Formula  Symmetry  Case  Functional  Remark  Result
S7Sn3TeTi  P3m1, #156  As_S (site 2 of 7), 1 in every 21 substituted  DFT-r2SCAN  doubtful: it includes the strain energy of another functional's geometry  energy of substitution 2.03 eV
Cu5PdY6  Cmmm, #65  -  DFT-PBEsol  without LO-TO splitting  highest optical phonon frequency at Γ 175 cm^-1
BiCl6CoTl  P312, #149  -  r2SCAN+rVV10  doubtful: it includes the strain energy of another functional's geometry  heat of formation -1.14 eV atom⁻¹
F6NaRb2Ru  Fm-3m, #225  -  SevenNet-0 (machine-learned potential)  -  heat of formation -2.37 eV atom⁻¹